First-principles data

r2SCAN gives K3NaMoWO8 (space group P3m1) (+0.5% uniaxial strain along [11-20]) a mean atomic volume of 17.1 A^3/atom.

r2SCAN gives monoclinic NiPd5Ag2 (space group P2/m, monoclinic) (remark: without LO-TO splitting) a highest phonon wavenumber at q = 0 (without LO–TO splitting) of 230 cm⁻¹.

PET-OMat-S (machine-learned potential) predicts that PbSn2HgTe4 (space group P2/m) has a mean atomic volume of 32.6 A^3/atom.

r2SCAN predicts that trigonal Mg4SiGeO8 (space group P3m1, trigonal) has a lattice constant a of 5.968 Å, a cell length c of 4.858 Å, a crystal density of 3.611 g/cm3 and an average nearest-neighbor distance of 1.802 Å.

BEEF-vdW predicts that Ag2Ga2S3Se (space group R3m) has a ΔHf of -0.14 eV atom⁻¹.

LDA predicts that hexagonal TaN (space group P-62m, hexagonal) (biaxially strained by +1.6% in the (0001) plane) has a near-Fermi-level density of states (DOS, window half-width ≈ 0.2 eV) of 0.102 states/eV per atom, a strain energy of 12.36 meV atom⁻¹ and an average of the two in-plane principal stresses (tension taken as positive) of 11.06 GPa.

PET-OMat-S (machine-learned potential) gives monoclinic Fe2CoPt3 (space group P2/m, monoclinic) a ΔHf of -0.20 eV atom⁻¹.

PET-OMat-S (machine-learned potential) gives monoclinic Zn4SSeTe2 (space group Cm, monoclinic) (under uniaxial strain of -1.5% in the [010] direction) a strain energy of 1.182 meV atom⁻¹ and a σ (uniaxial, tension positive) of -0.981 GPa.

r2SCAN predicts that trigonal Al6P2As3Sb (space group P3m1, trigonal) has a lowest q = 0 optical phonon frequency ν_opt (minus sign if imaginary) of 43.93 cm⁻¹, a lattice thermal conductivity (κxx + κyy + κzz)/3 at room temperature of 35.65 W/m·K, a phonon thermal conductivity perpendicular to the c-axis at room temperature of 44.69 W/m·K and an isotopically pure lattice thermal conductivity κ_pure at room temperature, averaged over x, y and z of 35.89 W/m·K.

HSE06 gives hexagonal FrLuO2 (space group P63/mmc, hexagonal) a calculated energy band gap of 3.82 eV.

PET-OMat-S (machine-learned potential) predicts that tetragonal TaFePtPd (space group I-4m2, tetragonal) (biaxially strained by +2% in the (001) plane) has a lowest q = 0 optical phonon frequency ν_opt (minus sign if imaginary) of 117.9 cm⁻¹.

LDA gives Tl2NaInF6 (space group I4/m) an average electron effective mass of 0.55 mₑ.